In2GaP2As in Cm, (010) surface, 10.2 Å film by LDA -> computed smallest direct gap 1.057 eV
hexagonal barium nickel trioxide in No. 186, point defect Cu_Ni, substituted fraction x = 1/6 by HSE06 -> computed highest occupied to lowest unoccupied eigenvalue gap 1.081 eV, total spin moment m_s of the cell 1 μB, highest spin magnetic moment among all atomic sites 0.419 μB
cubic ZrTiMoCu in No. 216, point defect Mg_Ti, substituted fraction x = 1/8 by r2SCAN (remark: doubtful) -> ΔE_sub 0.98 eV
tetragonal Sc2Rh5AlB2 in No. 127, point defect C_B, substituted fraction x = 1/8 by r2SCAN -> ΔE_sub 2.01 eV
hexagonal dihafnium silicide in No. 189 by r2SCAN -> average volume per atom 18.9 Å3/atom
monoclinic Zr2Ti2C3 (001) surface in No. 12, 5.3 Å thick film by WC -> work function Φ 2.76 eV
tetragonal FeNi5 in No. 123 by HSE06 -> DOS near E_F (about ±0.2 eV) 0.432 states/eV per atom, spin polarization ratio near the Fermi energy -52.49 %, highest spin magnetic moment among all atomic sites 3.175 μB
orthorhombic BeHg3Te2S2 in No. 38 by HSE06 -> computed E_gap 0.52 eV
orthorhombic VMoSi2Ge2 in No. 39 by PET-OMat-S (machine-learned potential) -> bulk modulus B 162 GPa
tetragonal Sc4FeZn3 (110) surface in No. 123, 6.8 Å thick film by HSE06 (remark: doubtful: it includes the strain energy of another functional's geometry) -> surface energy 1.26 J/m²
cubic Mg3HgTe4 in No. 215, point defect P_Te, substituted fraction x = 1/16 by r2SCAN -> ΔE_sub 1.98 eV
Lu2SiO5 in P21/c by optB86b-vdW (remark: doubtful: it includes the strain energy of another functional's geometry) -> E_form -3.53 eV per atom